DFT results

When Sr3Ca4La in Im-3m, cubic is calculated with PET-OMAD-S (machine-learned potential), the atomic volume is 43.1 Å3/atom.
When the (11-20) surface of LaRu3SiSb in P-6m2 (8.6 Å film) is calculated with PBE, the workfunction is 4.02 eV.
We ran PBEsol on a (010) slab of La2ScInO6 in P2_1/c, monoclinic (8.8 Å film) and found that its surface formation energy is 1.12 J/m².
When a (100) slab of tetragonal SrHfO3 (11.4 Å film) is calculated with PBEsol (remark: doubtful), the theoretical band-gap energy is 3.93 eV. Experiment gives bulk SrHfO3 (cubic perovskite, Pm-3m) a band gap of 6.1 eV.